Computed values

interstitial F at the asymmetric 52.2° grain boundary (3 -4 0)/(2 -11 10) (Σ75) in bcc Mo (site ranked 1 of 129 from the most stable by a learned potential, 0.67 solute atoms per nm²) was studied in RPBE (remark: not checked against measurements), where its segregation energy from its most stable site in bulk Mo (negative if bound) equals -2.85 eV.